Simulation summary

At the DFT-r2SCAN level, NaPbF3 (space group R3c) shows an energy of formation of -2.7 eV/atom.
At the DFT-HSE06 level, CuAu-ordered Ga2SbAs (space group P-4m2) shows a calculated band gap of 0.6 eV. Experiment gives GaAs0.5Sb0.5 (alloy, F-43m) a band gap of 0.81 eV.
At the DFT-r2SCAN level, Sr2Au3Hg (space group Cm) shows a net moment of 0.0 μB/atom.
According to r2SCAN+rVV10, Li4Ba3Bi4 (space group Immm) has a density of 6.39 g/cm³, an energy above competing phases of -8 meV/atom, a cohesive energy of 3.08 eV/atom and a states at Fermi level of 0.14 per eV per atom.
According to DFT-r2SCAN, Sc6ReTe2 (space group P-62m) has a volume of 22 Å³/atom.
At the DFT-r2SCAN level, LiPd2Te (space group Fm-3m) shows a net moment of 0.0 μB/atom.
At the DFT-r2SCAN level, MgHSCl (space group Pmn21) shows a volume of 17 Å³/atom.
At the r2SCAN+D4 level, ScSeI (space group Pmmn) shows an energy of formation of -1.7 eV/atom.
At the anisotropic Eliashberg theory in PBEsol level, CaLa3Sb2 (space group I4mm) shows a superconducting temperature by anisotropic Eliashberg theory of 2.2 K.
At the PBEsol, fully quasi-harmonic level, Cu5ZnAl3 (space group P-62m) shows a mean linear thermal expansion at 300 K in the full quasi-harmonic approximation by PBEsol of 18.3 10⁻⁶/K.
According to DFT-r2SCAN, Yb2GaGe2 (space group P4/mbm) has a bulk modulus of 64 GPa.
According to r2SCAN+rVV10, ordered In0.5Ga0.5Se (space group P6_3mc) has a net moment of 0.0 μB/atom.
At the DFT-r2SCAN level, ZnSiSb2 (space group I-42d) shows a volume of 27 Å³/atom.
According to r2SCAN+rVV10, CsTlF2 (space group P4mm) has a volume of 23 Å³/atom.
According to DFT-r2SCAN, W4Mo (space group I4/m) has a density of 17.42 g/cm³, an energy above competing phases of 2 meV/atom, a cohesive energy of 7.50 eV/atom and a states at Fermi level of 0.41 per eV per atom.
At the DFT-r2SCAN level, Mg2ZnAsP (space group P2/m) shows a volume of 19 Å³/atom.